{"formula": "AlPtTi", "sg": "P6₃/mmc, hexagonal", "case": "+1.2% uniaxial strain along [11-20]", "xc": "DFT (PBEsol)", "calculated band gap [eV]": 0.00}
{"formula": "BiScKCsTe₄", "sg": "P2/m, monoclinic", "xc": "DD-RSH-CAM", "calculated band gap [eV]": 2.11}
{"formula": "SnZnAu₂Sr", "sg": "I4̄m2, tetragonal", "xc": "DFT-LDA", "calculated band gap [eV]": 0.00}
{"formula": "Cd₂SrAs₂O₈", "sg": "R3̄, rhombohedral", "xc": "r2SCAN meta-GGA", "calculated band gap [eV]": 2.66}
{"formula": "ordered Mg₀.₂Cd₀.₈Te", "sg": "R3m, rhombohedral", "case": "+1.5% uniaxial strain along [1-100]", "xc": "HSEsol+SOC", "calculated band gap [eV]": 1.27}
{"formula": "Al₃Ga₄PAs₆", "sg": "R3m, rhombohedral", "case": "+3% uniaxial strain along [0001], other dimensions held", "xc": "r2SCAN meta-GGA", "calculated band gap [eV]": 1.18}
{"formula": "Heusler SnFeCo₂", "xc": "r2SCAN+SOC", "calculated band gap [eV]": 0.00}
{"formula": "TlLiNa₂I₄", "sg": "Cmmm, orthorhombic", "xc": "DD-r2SCANH", "calculated band gap [eV]": 4.50}
{"formula": "ferroselite (iron diselenide)", "xc": "r2SCAN meta-GGA", "calculated band gap [eV]": 0.76, "experiment": "band gap = 0.9 eV"}
{"formula": "Rb₂TiBr₆ (rubidium hexabromotitanate(IV))", "sg": "I4/m, tetragonal", "xc": "GW (G0W0@HSE06)", "calculated band gap [eV]": 3.81}
{"formula": "GdFe2Si2", "sg": "I4/mmm", "xc": "DFT (PBEsol)", "calculated band gap [eV]": 0.00}
{"formula": "TaZr₂CN", "sg": "C2, monoclinic", "xc": "r2SCAN meta-GGA", "calculated band gap [eV]": 0.00}
{"formula": "ZnSr₂Te₂F₂", "sg": "P4̄m2, tetragonal", "xc": "HSE06 hybrid DFT", "calculated band gap [eV]": 2.69}
{"formula": "LaOH", "sg": "R-3m", "case": "on the lattice of AcOH", "xc": "r2SCAN+D3(BJ)", "calculated band gap [eV]": 3.33}
{"formula": "Cr3Si-type PtMo₃", "xc": "WC", "calculated band gap [eV]": 0.00, "experiment": "band gap = 0 eV (A15, a metal, no gap)"}
{"formula": "NdTeSe₂O", "sg": "P4/nmm, tetragonal", "xc": "PBEsol+SOC", "calculated band gap [eV]": 0.00}